(110)-oriented silicon in which every top surface atom carries one H atom, etch step (*Si)(*SiH)SiCl2 + HCl(g) → (*Si)SiCl3 + *SiH2 (HCl breaking the Si-Si chain bond; once the site has reacted with 1 HCl), periodic slab with a lateral area of 1.25 nm²
functional: transition-state theory on RPBE//r2SCAN+rVV10
remark: r2SCAN+rVV10 missed its lab check on barriers
log10 of the rate of passage through the TS in s⁻¹ per free site from the gas-phase reactant at 1 Torr and 25 °C: -28.5
log10 of the rate of passage through the TS in s⁻¹ per free site from the gas-phase reactant at 1 Torr and 250 °C: -15.1
log10 of the rate of passage through the TS in s⁻¹ per free site from the gas-phase reactant at 1 Torr and 600 °C: -7.9

(101) surface of α-cristobalite SiO2 with a single-silanol density of 4.9 nm⁻², etch step (*O)3Si(OH) + H3PO4(g) → (*O)2Si(OH)(OPO(OH)2) + *OH (H3PO4 breaking the Si-O back bond), periodic slab with a lateral area of 1.63 nm²
functional: transition-state theory on HSE06-D3(BJ)//r2SCAN+rVV10
remark: r2SCAN+rVV10 missed its lab check on barriers
log10 of the rate of passage through the TS in s⁻¹ per free site from the gas-phase reactant at 1 Torr and 250 °C: -1.2
log10 of the rate of passage through the TS in s⁻¹ per free site from the gas-phase reactant at 1 Torr and 600 °C: -1.0
log10 of the rate constant in s⁻¹ for passage from the adsorbed state through the TS at 25 °C: -10.4
log10 of the rate constant in s⁻¹ for passage from the adsorbed state through the TS at 250 °C: -0.7
log10 of the rate constant in s⁻¹ for passage from the adsorbed state through the TS at 600 °C: 4.4

β-Si3N4(0001) with 6.0 NH2 and 6.0 NH per nm², etch step (*N)2(*NH)SiF + CH2F2(g) → (*N)2SiF2 + *NH(CH2F) (CH2F2 breaking the Si-N back bond (to *NH)), 1.50 nm² cell
functional: transition-state theory on HSE06-D3(BJ)//r2SCAN+rVV10
remark: r2SCAN+rVV10 missed its lab check on barriers
lg(r/s⁻¹) per free surface site at 25 °C, starting from the gas at a pressure of 1 Torr: -67.4
lg(r/s⁻¹) per free surface site at 250 °C, starting from the gas at a pressure of 1 Torr: -38.3
lg(r/s⁻¹) per free surface site at 600 °C, starting from the gas at a pressure of 1 Torr: -22.6
lg(k/s⁻¹) at 25 °C, reactant already adsorbed: -60.8
lg(k/s⁻¹) at 250 °C, reactant already adsorbed: -30.3

Si0.5Ge0.5(100)-(2×1):Cl (one Cl per dimer atom), etch step (*Ge)(*Si)GeCl2 + HCl(g) → (*Si)GeCl3 + *GeH (HCl breaking the Ge-Ge back bond; once the site has reacted with 1 HCl), at the Ge that starts bonded to Cl at 2.17, Cl at 2.18, Si at 2.41 and Ge at 2.45 Å, whose 2.45 Å bond breaks, 1.22 nm² cell
functional: transition-state theory on r2SCAN+rVV10
remark: this method missed its lab check on barriers; includes the strain of a crowded layer; one random arrangement of the alloy
log10 of the rate of passage through the TS in s⁻¹ per free site from the gas-phase reactant at 1 Torr and 25 °C: -22.7
log10 of the rate of passage through the TS in s⁻¹ per free site from the gas-phase reactant at 1 Torr and 250 °C: -11.9
log10 of the rate of passage through the TS in s⁻¹ per free site from the gas-phase reactant at 1 Torr and 600 °C: -6.0
log10 of the rate constant in s⁻¹ for passage from the adsorbed state through the TS at 25 °C: -16.6
log10 of the rate constant in s⁻¹ for passage from the adsorbed state through the TS at 250 °C: -4.8

Ge(111) surface with H termination, reaction AsH3(g) + H* → AsH2* + H2(g) (exchange with a surface group; the two bonds swap partners) at a surface Ge atom, 1.25 nm² slab cell
functional: transition-state theory on r2SCAN+rVV10
remark: not checked against measurements
log rate (base 10, s⁻¹ per free site) with the gas at 1 Torr as the initial state, at 300 °C: -11.1
log rate (base 10, s⁻¹ per free site) with the gas at 1 Torr as the initial state, at 400 °C: -9.0
log rate (base 10, s⁻¹ per free site) with the gas at 1 Torr as the initial state, at 500 °C: -7.4

otherwise H-covered 4H-SiC(0001) with bilayer steps, reaction N2(g) → N2* (addition to dangling bonds; one N atom bonds to each site) at two neighbouring atoms of a step's edge (bare C and bare C), 2.62 nm² cell
functional: transition-state theory on r2SCAN+rVV10
remark: this method missed its lab check on barriers; a spin crossing wasn't calculated; its electronic state is in doubt
log rate (base 10, s⁻¹ per free site) with the gas at 1 Torr as the initial state, at 1100 °C: -0.2
log rate (base 10, s⁻¹ per free site) with the gas at 1 Torr as the initial state, at 1350 °C: 0.5
log rate (base 10, s⁻¹ per free site) with the gas at 1 Torr as the initial state, at 1600 °C: 0.9